First-principles data

formula; symmetry; case; method; result
Sc4PAsBi2; No. 10; external pressure of 1.5 GPa; DFT-PBEsol; volume per atom 22 Å³/atom
RuB; P-6m2; -; optB88-vdW; lowest optical-branch frequency at the BZ center (negative for an imaginary mode) 508.9 cm^-1